Calculated properties

Q: What does r2SCAN+rVV10 give for substitutional Zn on the Sb site in stibnite antimony trisulfide in No. 62 (at the 4c position, 6 × S at ⟨d⟩ = 2.84 Å)?
A: The distance from the Zn atom to its nearest neighbour, S (charge +1) is 2.32 Å, the displacement of the Zn atom from the lattice site (charge +1) is 0.77 Å, the distance from the Zn atom to its nearest neighbour, S (charge -1) is 2.25 Å and the displacement of the Zn atom from the lattice site (charge -1) is 1.07 Å.